{"formula": "Ra2BaZrO5", "sg": "P4/mmm", "xc": "r2SCAN", "density [g/cm^3]": 7.42, "E_coh per atom [eV/atom]": 5.90}
{"formula": "CaMgSi", "sg": "P-62m", "xc": "r2SCAN", "density [g/cm^3]": 2.26, "E_coh per atom [eV/atom]": 3.31}
{"formula": "Ni4SnGe3", "sg": "P-6m2", "xc": "r2SCAN", "density [g/cm^3]": 8.13, "decomposition energy (negative if stable) [meV atom⁻¹]": 50, "E_coh per atom [eV/atom]": 4.39, "density of states at the Fermi energy [per eV per atom]": 0.47}
{"formula": "Cs3Cd2Cl2F5", "sg": "I4/mmm", "xc": "r2SCAN", "density [g/cm^3]": 4.82, "decomposition energy (negative if stable) [meV atom⁻¹]": 18, "E_coh per atom [eV/atom]": 3.42}
{"formula": "CaPd3H", "sg": "Pm-3m", "xc": "r2SCAN", "density [g/cm^3]": 8.51, "E_coh per atom [eV/atom]": 3.86, "density of states at the Fermi energy [per eV per atom]": 0.264}
{"formula": "C15 LaRh2", "sg": "Fd-3m", "xc": "r2SCAN", "density [g/cm^3]": 10.23, "decomposition energy (negative if stable) [meV atom⁻¹]": -93, "E_coh per atom [eV/atom]": 5.66, "density of states at the Fermi energy [per eV per atom]": 0.43}
{"formula": "Y2ScNi2", "sg": "R-3", "xc": "BEEF-vdW", "density [g/cm^3]": 5.29, "density of states at the Fermi energy [per eV per atom]": 1.03}
{"formula": "cubic Ca3PCl3", "xc": "r2SCAN+rVV10", "density [g/cm^3]": 2.37, "decomposition energy (negative if stable) [meV atom⁻¹]": -29, "E_coh per atom [eV/atom]": 4.38}